{"formula": "hydrogenated amorphous silicon nitride (SiN:H) with 20% H (modelled as Si44N62H26)", "case": "reaction Si-N + H2S → Si-SH + H-N of one molecule with one Si-N bond, at one 1.77 Å bond picked as typical, with the attacked Si bonded to 1 H and 3 N, and the leaving N to 3 Si at angles of 106° and 126° to the bond", "xc": "transition-state theory on r2SCAN+rVV10", "remark": "not checked against measurements; the glass is a bond-switching model; other bonds change too; the highest of 2 saddles; rough, as the saddle's unstable mode wasn't resolved; a higher saddle may lie on the way; no tunnelling or back reaction", "log₁₀ A (pre-exponential factor A in s⁻¹, with zero-point correction, 900 °C)": 13.1}
{"formula": "phosphosilicate glass with one P to eight Si (modelled as Si32P4O74)", "case": "reaction Si-O + HCl → Si-Cl + H-O of one molecule with one Si-O bond, at one 1.63 Å bond picked for a low product, with the attacked Si bonded to 4 O, and the leaving O to 2 Si at an angle of 137° to the bond", "xc": "transition-state theory on r2SCAN+rVV10", "remark": "not checked against measurements; the glass is a bond-switching model; rough, as the saddle's unstable mode wasn't resolved; the starting state may be no true minimum; no tunnelling or back reaction", "log₁₀ A (pre-exponential factor A in s⁻¹, with zero-point correction, 25 °C)": 9.9, "log₁₀ k (k in s⁻¹, from the reactant complex, 400 °C)": -9.4, "log₁₀ A (pre-exponential factor A in s⁻¹, with zero-point correction, 400 °C)": 10.1, "log₁₀ k (k in s⁻¹, from the reactant complex, 900 °C)": -1.1, "log₁₀ A (pre-exponential factor A in s⁻¹, with zero-point correction, 900 °C)": 10.1}
{"formula": "amorphous organosilicate dielectric (SiCOH) averaging 0.67 methyl groups per silicon atom (simulated as Si27C18O45H54)", "case": "reaction Si-CH3 + HF → Si-F + CH4 of one molecule with one Si-CH3 bond, at one 1.83 Å bond picked as typical, with the attacked Si bonded to 3 O and 1 C, and the leaving C to 3 H and 1 Si at angles of 108°, 111° and 113° to the bond", "xc": "transition-state theory on r2SCAN+rVV10", "remark": "not checked against measurements; the glass is a bond-switching model; no tunnelling or back reaction", "log₁₀ A (pre-exponential factor A in s⁻¹, with zero-point correction, 900 °C)": 12.3}
{"formula": "hydrogenated amorphous silicon carbonitride (SiCN:H) with 39% H (modelled as Si36N22C28H54)", "case": "reaction Si-H + CH3OH → Si-OCH3 + H2 of one molecule with one Si-H bond, at one 1.5 Å bond picked for a low transition state, with the attacked Si bonded to 2 H, 1 N and 1 C, and the leaving H to 1 Si", "xc": "transition-state theory on r2SCAN+rVV10", "remark": "not checked against measurements; the glass is a bond-switching model; no tunnelling or back reaction", "log₁₀ A (pre-exponential factor A in s⁻¹, with zero-point correction, 900 °C)": 11.2}
{"formula": "amorphous carbon-doped silicon oxide (SiCOH) with a methyl/Si molar ratio of unity (represented by Si22C22O33H66)", "case": "reaction Si-CH3 + H2 → Si-H + CH4 of one molecule with one Si-CH3 bond, at one 1.86 Å bond picked for a low transition state, with the attacked Si bonded to 2 O and 2 C, and the leaving C to 3 H and 1 Si at angles of 110°, 111° and 112° to the bond", "xc": "transition-state theory on r2SCAN+rVV10", "remark": "not checked against measurements; the glass is a bond-switching model; other bonds change too; no tunnelling or back reaction", "log₁₀ A (pre-exponential factor A in s⁻¹, with zero-point correction, 900 °C)": 10.2}
{"formula": "amorphous SiBCN with 8% H (modelled as Si28B24N54C8H10)", "case": "reaction Si-C + NH3 → Si-NH2 + H-C of one molecule with one Si-C bond, at one 1.88 Å bond picked as typical, with the attacked Si bonded to 3 N and 1 C, and the leaving C to 1 B and 3 Si at angles of 77°, 99° and 115° to the bond", "xc": "transition-state theory on r2SCAN+rVV10", "remark": "not checked against measurements; the glass is a bond-switching model; other bonds change too; the highest of 2 saddles; the H passes by way of another atom; includes the molecule's move from another atom, where it may react more easily; a higher saddle may lie on the way; the search may have missed a lower form; no tunnelling or back reaction", "log₁₀ A (pre-exponential factor A in s⁻¹, with zero-point correction, 25 °C)": 15.5, "log₁₀ A (pre-exponential factor A in s⁻¹, with zero-point correction, 400 °C)": 14.2, "log₁₀ A (pre-exponential factor A in s⁻¹, with zero-point correction, 900 °C)": 13.8}
{"formula": "amorphous Si36F8O68 representing fluorosilicate glass (SiOF) with 7 at.% F", "case": "reaction Si-O + H2 → Si-H + H-O of one molecule with one Si-O bond, at one 1.62 Å bond picked for a low transition state, with the attacked Si bonded to 1 F and 3 O, and the leaving O to 2 Si at an angle of 135° to the bond", "xc": "transition-state theory on r2SCAN+rVV10", "remark": "not checked against measurements; the glass is a bond-switching model; no tunnelling or back reaction", "log₁₀ A (pre-exponential factor A in s⁻¹, with zero-point correction, 900 °C)": 8.8}
{"formula": "amorphous SiO2", "case": "reaction Si-O + HBr → Si-Br + H-O of one molecule with one Si-O bond, at one 1.63 Å bond picked for a low transition state, with the attacked Si bonded to 4 O, and the leaving O to 2 Si at an angle of 122° to the bond", "xc": "transition-state theory on r2SCAN+rVV10", "remark": "not checked against measurements; a learned potential made the glass; rough, as the saddle's unstable mode wasn't resolved; no tunnelling or back reaction", "log₁₀ A (pre-exponential factor A in s⁻¹, with zero-point correction, 25 °C)": 9.6, "log₁₀ k (k in s⁻¹, from the reactant complex, 400 °C)": 1.1, "log10 of the rate in s⁻¹, normalized per bond, at the equilibrium gas loading for 1 bar and 400 °C": -1.3, "log₁₀ A (pre-exponential factor A in s⁻¹, with zero-point correction, 400 °C)": 10.3, "log₁₀ k (k in s⁻¹, from the reactant complex, 900 °C)": 5.2, "log10 of the rate in s⁻¹, normalized per bond, at the equilibrium gas loading for 1 bar and 900 °C": 1.5}